DFT results

According to CHGNet 0.3.0 (machine-learned potential), Ca3Mo2O7 in No. 139 has a lowest optical phonon frequency at Γ (imaginary shown as negative) of -166.3 cm-1.
At the PET-MAD-S 1.6 (machine-learned potential) level, As4Ga4NSb in No. 160 shows a lowest optical phonon frequency at Γ (imaginary shown as negative) of 41.48 cm-1.
At the r2SCAN+D3(BJ) level, C38H40Cl6N6O2S2 in P-1 (remark: doubtful: the cell isn't fully relaxed) shows a lowest optical phonon frequency at Γ (imaginary shown as negative) of 31.25 cm-1.
According to MACE-MPA-0 (machine-learned potential), InNbSiTa in No. 164 has a lowest optical phonon frequency at Γ (imaginary shown as negative) of 61.31 cm-1.